* ScSbS3 [P2_1/m, no. 11]: DFT-LDA hole conductivity effective mass (directional harmonic mean) 0.606 m_e
* InSO3H [P-1, no. 2]: DFT (PBEsol) (remark: doubtful) hole conductivity effective mass (directional harmonic mean) 1.942 m_e
* Na5AsO4Te [P4/nmm, no. 129]: HISS (remark: doubtful) hole conductivity effective mass (directional harmonic mean) 1.746 m_e
* AgBC4N4 [P-43m]: DFT-LDA (remark: doubtful) hole conductivity effective mass (directional harmonic mean) 3.304 m_e
* LaTl2BiSe4 [P2/m]: rSCAN hole conductivity effective mass (directional harmonic mean) 0.389 m_e
* Na4SeS3 [P3m1, no. 156]: hybrid DFT (HSE06) hole conductivity effective mass (directional harmonic mean) 0.960 m_e, enthalpy of mixing ΔH_mix from the P63/mmc end members NaSe and NaS 7.459 meV atom⁻¹
* BaBi2O4 [R-3m], sheet, 2 layers: r2SCAN+D3(BJ) hole conductivity effective mass (directional harmonic mean) 0.847 m_e
* CdZn2STe2 [I-4m2, no. 119]: DFT (PBEsol) hole conductivity effective mass (directional harmonic mean) 0.185 m_e, G_VRH 20.64 GPa, E_VRH 54.84 GPa, elastic stiffness c11 87.62 GPa, elastic stiffness c12 28.31 GPa
* Ba2SrIn2AsP3 [Cm, no. 8]: DFT (r2SCAN) hole conductivity effective mass (directional harmonic mean) 0.637 m_e, enthalpy of mixing ΔH_mix from the C2/m end members Ba2SrIn2As4 and Ba2SrIn2P4 5.598 meV atom⁻¹
* K2Cu2SiC3 [I4mm]: v2-sregTM hole conductivity effective mass (directional harmonic mean) 1.062 m_e
* Ba2Ca2Sn2As3P [Cm, no. 8]: DFT (PBEsol) hole conductivity effective mass (directional harmonic mean) 0.311 m_e, enthalpy of mixing ΔH_mix from the Cmc21 end members BaCaSnAs2 and BaCaSnP2 6.751 meV atom⁻¹
* RbAgHgSe2 [C2/m, no. 12]: DFT (r2SCAN) hole conductivity effective mass (directional harmonic mean) 0.602 m_e
* In3GaSe4 [Pm, no. 6]: r2SCAN+D3(BJ) hole conductivity effective mass (directional harmonic mean) 0.232 m_e
* Hf3S5Te [R3, no. 146]: HSE06+D3 hole conductivity effective mass (directional harmonic mean) 0.363 m_e
* MgAg2SiS4 [I-42m, no. 121]: mTASK hole conductivity effective mass (directional harmonic mean) 1.238 m_e
* MgPb6S7 [C2/m, no. 12]: optB86b-vdW hole conductivity effective mass (directional harmonic mean) 0.287 m_e